Eu2MgReO6 (europium magnesium rhenium oxide) in P2_1/c by r2SCAN => average Eu Bader charge 1.83 e, average Mg Bader charge 1.76 e, average Re Bader charge 2.55 e, average O Bader charge -1.33 e
PdV3S6 (palladium vanadium sulfide) in P-1 by r2SCAN => maximum spin moment within an atomic sphere 1.32 Bohr magnetons
Hg3TeCl4 in Pbca by r2SCAN+rVV10 => volume 27.4 Å^3/atom
NbPt4Be3 intermetallic in P4/mmm by r2SCAN => formation energy from the elements -0.79 eV atom⁻¹
MgUF6 (magnesium uranium fluoride) in Fm-3m by HSE06 => magnitude of the largest U magnetic moment within atomic spheres 1.67 Bohr magnetons
PtVS2 in P63/mmc by r2SCAN => Fermi-level DOS projected onto Pt 5d orbitals (per eV per Pt atom) 0.44, Fermi-level DOS projected onto V 3d orbitals (per eV per V atom) 0.56, Fermi-level DOS projected onto S 3p orbitals (per eV per S atom) 0.065
Ag3In5 intermetallic in P6_3/mcm by r2SCAN => real part of the dielectric constant at a wavelength of 633 nm -33, imaginary part of the relative permittivity at 633 nm 18
Ca2CrTaO6 in I4/m by HSE06 => magnitude of the largest Cr magnetic moment within atomic spheres 2.40 Bohr magnetons
Co2AlSi in P4/mmm by r2SCAN => plasma frequency 5.48 eV, rms electron group velocity at E_F 7.15 ×10⁵ m/s, product of resistivity and mean free path 12.0 ×10⁻¹⁶ Ω m², plasma frequency along the direction where it is lowest 5.42 eV, Drude plasma energy (maximum over directions) 5.59 eV, product of resistivity and electron mean free path along the most favourable axis 11.9 ×10⁻¹⁶ Ω m²
pyrochlore Pb2Sb2O7 by r2SCAN => real part of the dielectric constant at a wavelength of 633 nm 5.0, imaginary part of the relative permittivity at 633 nm 0.11
CuPt-ordered Ga2AsP by r2SCAN => density-of-states mass of conduction electrons 0.19 m0, conduction band effective density of states N_c at room temperature 2.1e+18 per cm³, energy separation to the next conduction band 0.18 eV, hole effective mass 0.35 m0, density-of-states mass m_d* for holes 0.90 m0, N_v at room temperature 2.1e+19 per cm³
NaGaCr4S8 in F-43m by r2SCAN => average Na Bader charge 0.83 e, average Ga Bader charge 1.31 e, average Cr Bader charge 1.41 e, average S Bader charge -0.97 e
HfRhCu4 intermetallic in F-43m by r2SCAN => G 68.3 GPa, elastic modulus 183 GPa, Poisson's ratio σ 0.34, mass per unit volume 11.3 g/cc, bulk modulus −V(∂P/∂V) 186 GPa, universal anisotropy index A^U 0.07
Zr2Ir4P3 (zirconium iridium phosphide) in P-62m by r2SCAN => (ρλ)_max (worst transport axis) 124 ×10⁻¹⁶ Ω m²
BaLa3Al2 in Pmc21 by r2SCAN => unscreened free-electron (Drude) plasma energy 1.89 eV, smallest eigenvalue of the unscreened plasma frequency tensor 1.57 eV, lowest volume plasmon energy E_p 10.53 eV, −Re(ε)/Im(ε) at a wavelength of 633 nm 0.16, solar energy absorption of an opaque layer 39 %, luminous transmittance of a 10 nm thick film 21 %
Ca2Cu4GaSi3 in P-4m2 by r2SCAN => (ρλ)_max (worst transport axis) 13.7 ×10⁻¹⁶ Ω m²
K2AgPu3O12 (potassium silver plutonium oxide) in C2/m by r2SCAN => energy above hull (E_hull) 62 meV/atom, atomization energy per atom 4.86 eV atom⁻¹, mass per unit volume 6.31 g/cc, ΔH_f (incl. SOC) -2.256 eV atom⁻¹
KAg2LaCl6 (potassium silver lanthanum chloride) in R3 by r2SCAN+rVV10 shifted to the HSE06 gap => long-wavelength refractive index 1.80, ε_∞ 3.23, n(589 nm) 1.83, static electronic birefringence 0.004, birefringence Δn at 589 nm 0.004, Abbe value 32
K2BaIrO5 (potassium barium iridium oxide) in Immm by r2SCAN => volume 16.0 Å^3/atom
AgCu5Br12 (silver copper bromide) in P-1 by r2SCAN+U+rVV10 => maximum spin moment within an atomic sphere 0.47 Bohr magnetons
C4H12BKO12Sr in P1 by HSE06 => calculated minimum vertical gap between the valence and conduction bands 6.18 eV, calculated electronic band gap E_g with SOC included 6.18 eV
Zn2FeSbO6 in P2_1/m by r2SCAN => average spin moment per Fe atom including induced moments 4.88 Bohr magnetons
Sc5Pt intermetallic in C2/m by r2SCAN => calculated VBM–CBM gap 0.00 eV
Mn3Sn intermetallic in Pmmn by r2SCAN => average Mn Bader charge 0.23 e, average Sn Bader charge -0.69 e